crystal & space group & case & method & remark & E$_{B}$(Cd 3d) − E$_{B}$(Cd 3d, perfect crystal) [eV] \\
\hline
zinc-blende CdTe & F-43m & Sn on Cd's site, charge 0, atom: Cd with 4 Te at 2.83 to 2.84 Å, 4.7 Å from the defect & PBEsol ΔSCF on r2SCAN geometries & such values missed their lab check, which had only other elements & 0.01 \\